DFT results

Q: What does r2SCAN+SOC give for a neutral niobium interstitial (Nb_i) in Ba3 K1 Nb4 O12 in P4/mmm (40-site supercell)?
A: The mean density of states in a window of roughly ±0.4 eV centred on EF is 0.284 states/eV per atom.

Q: What does r2SCAN+rVV10 give for anti-ThCr2Si2-type La2BiO2?
A: The mean density of states in a window of roughly ±0.4 eV centred on EF is 0.165 states/eV per atom.

Q: What does WC give for Al3 As1 Ga1 N3 in Pm?
A: The mean density of states in a window of roughly ±0.4 eV centred on EF is 0.059 states/eV per atom.

Task: estimate the LDA result for Ag1 Mg6 Rh1 in I4/mmm.
Answer: mean density of states in a window of roughly ±0.4 eV centred on EF 0.353 states/eV per atom